First-principles data

Q: What does full matrix elements in PBEsol, on HSE06's bands give for PdP2 (space group C2/c) (carriers: electrons)?
A: The electron mobility from full matrix elements is 1400 cm²/(V s).

Q: What does full matrix elements in PBEsol, on HSE06's bands give for zinc blende InP (space group No. 216) (carriers: electrons)?
A: The electron mobility from full matrix elements is 4900 cm²/(V s).